We ran PBEsol on r2SCAN geometries on the model's 17 Ta atoms bonded to five N and one O in the electrode in a stack of monoclinic HfO2(001) slab confined between the (001) faces of two TaN electrodes (remark: atoms' shifts narrowly missed their lab check; one small model of the interface; the stack has a lower, rebuilt form) and found that its mean initial-state Ta 4f binding-energy shift (relative to the mean line inside the electrode) is 0.25 eV, its lowest initial-state Ta 4f binding-energy shift (relative to the mean line inside the electrode) is -0.14 eV and its highest initial-state Ta 4f binding-energy shift (relative to the mean line inside the electrode) is 0.58 eV.